[HSE06] TlDy15O23(O2) [P1] (remark: 4f levels left out): theoretical Eg (direct) = 4.19 eV, theoretical band gap with SOC = 4.11 eV
[HSE06] Er3O4I [P4/mmm] (remark: 4f levels left out): theoretical Eg (direct) = 2.81 eV, theoretical band gap with SOC = 2.83 eV